Formula  Symmetry  Case  Theory  Remark  Result
low quartz (silicon(IV) oxide)  -  Tc on the Si site, overall spin moment 3 μB when the defect charge is -2, 4 μB when it is -3, metastable arrangement when it is -2  HISS  an unsure charge correction; such barriers missed their lab check, and real ones can be far lower  classical electron trapping barrier from configuration-coordinate potential energy curves, defect charge -2 before capture 0.03 eV; non-radiative electron-capture barrier by Marcus theory, starting from charge state -2 0.03 eV
hafnium zirconate  Pc, No. 7  H-Ta pair (H_{i}–Ta_{Hf}), overall spin moment 1 μB when the defect charge is +1, 0 μB when it is 0, metastable arrangement when it is +1  HISS  one charge is never the lowest (negative U); a lower electronic state was found; one vibration describes it poorly; the host also self-traps holes; such barriers missed their lab check, and real ones can be far lower  classical activation energy for hole capture at charge 0, from the CC diagram 0.32 eV; Eb (Marcus), hole capture, q = 0 0.05 eV
diamond cubic Si  Fd-3m  As on Si's site next to interstitial Si, net spin 0 μB at charge +1 and 1 μB at charge 0  HISS  it has rearranged away from the named sites; one vibration describes it poorly; such barriers missed their lab check, and real ones can be far lower  classical activation energy for hole capture at charge 0, from the CC diagram 0.23 eV; Eb (Marcus), hole capture, q = 0 0.01 eV
monoclinic hafnium(IV) oxide  P2_1/c, No. 14  Si-C pair (Si_{Hf}–C_{O}), 4-coordinate O site, mean O–Hf bond length 2.20 Å, spin-only moments 1 μB (charge -1) and 0 μB (charge -2)  DD-r2SCAN  one charge is never the lowest (negative U); such barriers missed their lab check, and real ones can be far lower  classical electron trapping barrier from configuration-coordinate potential energy curves, defect charge -1 before capture 0.56 eV; non-radiative electron-capture barrier by Marcus theory, starting from charge state -1 0.53 eV